tetragonal Al₄Ga₄OsRu₃ (P4mm, No. 99)
functional: r²SCAN, with independent particles
film's extinction coefficient k at 365 nm: 2.48
film's refractive index n at 365 nm: 4.04

SnGe3Si4 (I-42m)
functional: r²SCAN with the gap of HSE06, with independent particles
film's extinction coefficient k at 365 nm: 2.01
film's refractive index n at 365 nm: 4.57

orthorhombic Ti₃Sc₂O₉ (Cmcm, No. 63)
functional: r²SCAN with the gap of HSE06, with independent particles
film's extinction coefficient k at 365 nm: 0.00
film's refractive index n at 365 nm: 2.32

monoclinic IrRhSb₂S₂ (P2₁, No. 4)
functional: r²SCAN with the gap of HSE06, with independent particles
film's extinction coefficient k at 365 nm: 2.24
film's refractive index n at 365 nm: 3.93

tetragonal TaGeAs (P4/nmm, No. 129)
functional: r²SCAN, with independent particles
film's extinction coefficient k at 365 nm: 2.68
film's refractive index n at 365 nm: 4.06

cubic Pt₃SrO₄ (Pm3̄n, No. 223)
functional: r²SCAN, with independent particles
film's extinction coefficient k at 365 nm: 1.69
film's refractive index n at 365 nm: 2.44

TiTaRe2 (R-3m)
functional: r²SCAN, with independent particles
film's extinction coefficient k at 365 nm: 2.72
film's refractive index n at 365 nm: 4.09

tetragonal Tc₈V₆Nb₁₇O₁₆ (P4/mmm, No. 123)
functional: r²SCAN, with independent particles
film's extinction coefficient k at 365 nm: 3.20
film's refractive index n at 365 nm: 2.84

4H-InSb (P6₃mc, No. 186)
functional: r²SCAN with the gap of HSE06, with independent particles
film's extinction coefficient k at 365 nm: 2.33
film's refractive index n at 365 nm: 3.69

Mo3N2 (Fddd)
functional: r²SCAN, with independent particles
film's extinction coefficient k at 365 nm: 3.52
film's refractive index n at 365 nm: 3.87

orthorhombic RuReB (Cmmm, No. 65)
functional: r²SCAN, with independent particles
film's extinction coefficient k at 365 nm: 2.88
film's refractive index n at 365 nm: 2.60

tetragonal W₃Ta₂Ge₂Si₈ (I4/mmm, No. 139)
functional: r²SCAN+rVV10, with independent particles
film's extinction coefficient k at 365 nm: 2.46
film's refractive index n at 365 nm: 3.96

monoclinic Hg₃TeSe₂ (Cc, No. 9)
functional: r²SCAN+rVV10, with independent particles
film's extinction coefficient k at 365 nm: 1.27
film's refractive index n at 365 nm: 2.42

wurtzite InN (P63mc)
functional: r²SCAN with the gap of HSE06, with independent particles
film's extinction coefficient k at 365 nm: 0.48
film's refractive index n at 365 nm: 2.46

triclinic Ni₁₃Co₂ (P1̄, No. 2)
functional: r²SCAN, with independent particles
film's extinction coefficient k at 365 nm: 3.19
film's refractive index n at 365 nm: 1.39

MgAgSb (F-43m)
functional: r²SCAN, with independent particles
film's extinction coefficient k at 365 nm: 3.92
film's refractive index n at 365 nm: 3.01